First-principles data

GFN1-xTB (tight binding) predicts that SnGeSi4 (P-1) has a highest zone-center phonon frequency of the computed cell of 470.4 cm⁻¹ and an alloy formation enthalpy from the C2/m parent compounds GeSi2 and SnSi2 of -63.57 meV/atom.
GGA-PBE predicts that TiNb2MoN4 (P-6m2) has an a-axis lattice constant of 2.903 angstrom and a c-axis length of 11.43 angstrom.
rev-vdW-DF2 predicts that B27 TiSi has a DOS near EF (about ±0.2 eV) of 0.290 states/eV per atom.
AM05 gives Sn2GeSi (P3m1) a DOS near EF (about ±0.4 eV) of 0.141 states/eV per atom.
GGA-PBEsol gives a Pb atom occupying a Ga lattice site in Li2AuGa (F-43m) (12.5% Pb) an a-axis lattice constant of 6.230 angstrom, a ⟨dNN⟩ (dopant site, 8-fold coordination) of 2.827 angstrom and a per-atom volume change ΔV/V0 of 2.811 %.
When SiO2 (amorphous) is measured, the electron affinity is 0.9 eV (300 K, approximate). GGA-PBE gives a (100)-oriented α-cristobalite SiO2 surface (10.1 Å film) an electron affinity of 4.7 eV.
GGA-PBEsol gives a neutral C antisite on the Si site (site 2 of 4) in CSi4 (C2/m) (30-atom cell) a DOS near EF (about ±0.4 eV) of 0.118 states/eV per atom.
optB88-vdW predicts that Ta substituting for W in WMoO6 (Pm) (1 in 4) (remark: doubtful: it includes the strain energy of another functional's geometry) has a substitution energy of -0.3 eV.
GGA-PBEsol predicts that Ga3PAs2 (P3m1) has an a-axis lattice constant of 3.950 angstrom and a c-axis length of 19.34 angstrom.
GGA-PBE predicts that a sheet of Sr2PbSn3O6 (remark: doubtful) has an electron affinity of 1.0 eV.
GGA-PBE gives Cs3RbPt2Cl12 (P-4m2) a bulk modulus B0 of 9 GPa.
HSE06 predicts that an ultrathin sheet of Bi2Sb2Te5Se (Cm) (2 layers) has a computed Eg^dir of 0.739 eV.
GGA-PBE gives Fe4O3F5 (Amm2) an a-axis lattice constant of 6.043 angstrom, a b of 7.084 angstrom and a c-axis length of 6.387 angstrom.
As measured, Bi (phase not stated) has a mean surface energy of 0.55 J/m² (523 K, approximate value). GGA-PBE gives a (11-20)-oriented Bi-I surface (9.2 Å film) a γ_surf of 0.3 J/m2.
MACE-MPA-0+D3(BJ) (machine-learned potential) predicts that In6SbAs4P (Cm) has a heat of formation of -0.2 eV atom⁻¹.
GGA-PBEsol predicts that a neutral O vacancy (4-fold site) in Sr2HfTiO6 (I4/m) (30-atom cell) has a mean outward relaxation of the nearest neighbours around the defect of 0.039 angstrom and a maximum atomic displacement in the host lattice of 0.109 angstrom.
SevenNet-0 (machine-learned potential) gives a (001)-oriented marcasite FeTe2 surface (Pnnm) (3.8 Å film) a γ_surf of 0.5 J/m2.
GGA-PBE gives a (11-20)-oriented CSi3 surface (R3m) (8.3 Å film) a DOS near EF (about ±0.2 eV) of 0.283 states/eV per atom.
LDA gives a Se atom occupying a Bi lattice site in Li3Bi (P63/mmc) (1 in 6) a substitution energy of -0.7 eV.
PBE+rVV10L predicts that B19 MoPt (remark: doubtful: it includes the strain energy of another functional's geometry) has a heat of formation of -0.3 eV atom⁻¹.
GGA-PBEsol gives the (010) surface of orthorhombic TiNiSi (Pnma) (3.6 Å film) an average nearest-neighbor distance of 2.328 angstrom, an extent of the slab's atomic coordinates along the surface normal of 2.187 angstrom and a closest atom–atom distance of 2.320 angstrom.
In experiments on bulk Ga2O3 (β, C2/m), the optical gap is 4.7 eV (single crystal, (100) face, UV transmission). PBEsol+D3 gives the (100) surface of beta-Ga2O3 (C2/m) (17.9 Å film) a computed band gap of 2.2 eV.
GGA-PBEsol predicts that a (100)-oriented CeRu2Si2 surface (I4/mmm) (6.2 Å film) has a γ_surf of 2.3 J/m2.
As measured, the (111) surface of SrF2 (Fm-3m) has a surface energy of 0.356 J/m² (single crystal, (111) face, cleavage). PET-MAD-S 1.6 (machine-learned potential) gives the (111) surface of cubic SrF2 (Fm-3m) (10.0 Å film) a γ_surf of 0.5 J/m2.
r2SCAN+SOC gives the (111) surface of α′-Ag3In (Pm-3m) (14.7 Å film) (remark: doubtful) a DOS near EF (about ±0.2 eV) of 0.432 states/eV per atom.
Experimentally, Cs2Te (Pnma) has an ionisation energy of 3.5 eV (photoemission threshold, Eg + Ea). GGA-PBEsol gives the (001) surface of Cs2Te (Pnma) (11.4 Å film) an IP of 3.0 eV.
Experiment gives the (001) surface of Nb (Im-3m) a work function of 4.02 eV (bcc, single crystal, (001) face). GGA-PBE gives a (001)-oriented Nb surface (Im-3m) (11.4 Å film) a WF of 3.5 eV.
r²SCAN predicts that a (111)-oriented B32 LiZn surface (10.7 Å film) has a DOS near EF (about ±0.2 eV) of 0.353 states/eV per atom.
AM05 gives a (001)-oriented CsSi surface (Cmcm) (5.8 Å film) (remark: doubtful: it includes the strain energy of another functional's geometry) a γ_surf of 0.3 J/m2.
GGA-PBE gives a neutral interstitial C atom in WMo3N2 (Pmm2) (24-atom cell, from the pure elements) (remark: doubtful: it includes the strain energy of another functional's geometry) a defect formation enthalpy ΔHf of 1.1 eV.
r²SCAN predicts that a (100)-oriented α-PbO2-type SnO2 surface (Pbcn) (9.5 Å film) has an average nearest-neighbor distance of 2.013 angstrom, an extent of the slab's atomic coordinates along the surface normal of 9.258 angstrom and a closest atom–atom distance of 1.962 angstrom.
GGA-PBEsol predicts that an Al atom occupying a Si lattice site in ZrSiC2 (R3m) (1 in 7) has a substitution energy of 0.8 eV.